Calculated properties

crystal; space group; functional; result
MnAs4; C2/m, monoclinic; DFT (r2SCAN); "Mn 3d contribution to N(EF) in states per eV per Mn atom 0.60; As 4s contribution to N(EF) in states per eV per As atom 0.043; As 4p contribution to N(EF) in states per eV per As atom 0.29"
LaSc4In5; P4/mmm, tetragonal; DFT (r2SCAN); "La 5d contribution to N(EF) in states per eV per La atom 0.78; La 4f contribution to N(EF) in states per eV per La atom 0.13; Sc 3d contribution to N(EF) in states per eV per Sc atom 0.79; In 5s contribution to N(EF) in states per eV per In atom 0.041; In 5p contribution to N(EF) in states per eV per In atom 0.18"
Zr4NiCu; Cmmm, orthorhombic; DFT (r2SCAN); "Zr 4d contribution to N(EF) in states per eV per Zr atom 0.51; Ni 3d contribution to N(EF) in states per eV per Ni atom 0.56; Cu 3d contribution to N(EF) in states per eV per Cu atom 0.074"
Ca2Pd3; Immm, orthorhombic; DFT (r2SCAN); "Ca 3d contribution to N(EF) in states per eV per Ca atom 0.20; Pd 4d contribution to N(EF) in states per eV per Pd atom 0.17"
CaPd3Rh4O12; Im-3, cubic; DFT (r2SCAN); "Ca 3d contribution to N(EF) in states per eV per Ca atom 0.065; Pd 4d contribution to N(EF) in states per eV per Pd atom 0.99; Rh 4d contribution to N(EF) in states per eV per Rh atom 0.84; O 2p contribution to N(EF) in states per eV per O atom 0.35"
RhPt2Zn8; Immm, orthorhombic; DFT (r2SCAN); "Rh 4d contribution to N(EF) in states per eV per Rh atom 0.52; Pt 5d contribution to N(EF) in states per eV per Pt atom 0.20; Zn 3d contribution to N(EF) in states per eV per Zn atom 0.007"
La2IrPt3Si4; P-4m2, tetragonal; DFT (r2SCAN); "La 5d contribution to N(EF) in states per eV per La atom 0.73; La 4f contribution to N(EF) in states per eV per La atom 0.093; Ir 5d contribution to N(EF) in states per eV per Ir atom 0.93; Pt 5d contribution to N(EF) in states per eV per Pt atom 0.32; Si 3p contribution to N(EF) in states per eV per Si atom 0.34"
HfMn2; P63/mmc; DFT (r2SCAN); "Hf 5d contribution to N(EF) in states per eV per Hf atom 0.64; Mn 3d contribution to N(EF) in states per eV per Mn atom 0.51"